DFT results

Task: estimate the r²SCAN result for a H substitutional on As (HAs) in cubic BAs (F-43m) (remark: this charge state isn't settled).
Answer: H local moment for q = +1 (PAW sphere) 0.01 μB